{"formula": "NbO4Zr", "sg": "No. 115", "xc": "DFT-PBEsol", "lattice constant a [Å]": 3.558, "lattice constant c [Å]": 5.059}
{"formula": "Be5Zr", "sg": "No. 191", "measured": "a = 4.564, c = 3.485 Å (CaCu5 type)", "xc": "DFT-r2SCAN", "lattice constant a [Å]": 4.563, "lattice constant c [Å]": 3.461}
{"formula": "WMoS2Se2", "sg": "P3m1", "xc": "PBE+D3(BJ)", "lattice constant a [Å]": 3.212, "lattice constant c [Å]": 24.88}
{"formula": "GeSi3", "sg": "No. 148", "xc": "DFT-PBE", "lattice constant a [Å]": 9.572, "lattice constant c [Å]": 5.836}
{"formula": "monoclinic O2Zr", "sg": "No. 14", "case": "H_O center (3-fold site), 1 in 16", "xc": "DFT-PBEsol", "lattice constant a [Å]": 5.135, "lattice constant b [Å]": 5.203, "lattice constant c [Å]": 5.309, "mean distance from the doped site to its 3 nearest neighbours [Å]": 2.131, "change in volume per atom [%]": -0.123}
{"formula": "IrCo3", "sg": "P-6m2", "case": "Mn substituting for Ir, 25% Mn", "xc": "DFT-PBEsol", "lattice constant a [Å]": 2.550, "lattice constant c [Å]": 8.026, "mean distance from the doped site to its 12 nearest neighbours [Å]": 2.549, "change in volume per atom [%]": -2.655}
{"formula": "Ag3Zn7", "sg": "No. 156", "xc": "DFT-PBE", "lattice constant a [Å]": 2.896, "lattice constant c [Å]": 21.86}
{"formula": "orthorhombic GePd", "case": "Si_Ge center, 6.25% Si", "xc": "DFT-PBE", "lattice constant a [Å]": 5.857, "lattice constant b [Å]": 3.555, "lattice constant c [Å]": 6.337, "mean distance from the doped site to its 8 nearest neighbours [Å]": 2.636, "change in volume per atom [%]": -0.557}
{"formula": "CsBC7", "sg": "Amm2", "xc": "DFT-PBEsol", "lattice constant a [Å]": 5.937, "lattice constant b [Å]": 5.054, "lattice constant c [Å]": 8.756}
{"formula": "LiPd2Sn", "sg": "No. 225", "case": "Fe_Pd center, 1 in 16", "xc": "DFT-r2SCAN", "lattice constant a [Å]": 6.287, "mean distance from the doped site to its 8 nearest neighbours [Å]": 2.692, "change in volume per atom [%]": -0.400}
{"formula": "PdPtSi", "sg": "No. 12", "xc": "DFT-PBEsol", "lattice constant a [Å]": 7.062, "lattice constant b [Å]": 3.929, "lattice constant c [Å]": 7.100, "density [g/cm³]": 12.01, "mean distance to the nearest neighbour [Å]": 2.449, "β of the conventional cell [°]": 112.2}
{"formula": "thenardite (Na2SO4)", "sg": "Fddd", "case": "Pt substituting for Na, 1 in 8", "xc": "DFT-r2SCAN", "lattice constant a [Å]": 5.893, "lattice constant b [Å]": 9.824, "lattice constant c [Å]": 12.08, "mean distance from the doped site to its 6 nearest neighbours [Å]": 2.537, "change in volume per atom [%]": 1.016}
{"formula": "AuCu3", "sg": "No. 166", "xc": "DFT-PBEsol", "lattice constant a [Å]": 2.697, "lattice constant c [Å]": 25.02, "density [g/cm³]": 12.25, "mean distance to the nearest neighbour [Å]": 2.544, "shortest distance between two atoms [Å]": 2.493}
{"formula": "B2Mg3O6", "sg": "No. 58", "case": "Cu_Mg center (site 2 of 2), 1 in 12", "xc": "DFT-PBEsol", "lattice constant a [Å]": 4.484, "lattice constant b [Å]": 5.408, "lattice constant c [Å]": 8.418, "mean distance from the doped site to its 6 nearest neighbours [Å]": 2.110, "change in volume per atom [%]": 0.035}
{"formula": "D019 Co3Mo", "measured": "a = 5.13 Å (Ni3Sn type)", "xc": "DFT-PBE", "lattice constant a [Å]": 5.103, "lattice constant c [Å]": 4.084, "density [g/cm³]": 9.835, "mean distance to the nearest neighbour [Å]": 2.497, "shortest distance between two atoms [Å]": 2.483}
{"formula": "Al5As3P2", "sg": "No. 119", "xc": "DFT-r2SCAN", "lattice constant a [Å]": 3.956, "lattice constant c [Å]": 27.96, "density [g/cm³]": 3.201, "mean distance to the nearest neighbour [Å]": 2.411, "shortest distance between two atoms [Å]": 2.390}